TaNb5Ru6 in Immm; r2SCAN; formation energy -0.3 eV/atom
Cs2AuH5 in I4mm; TASK; mean electron effective mass 0.96 m_e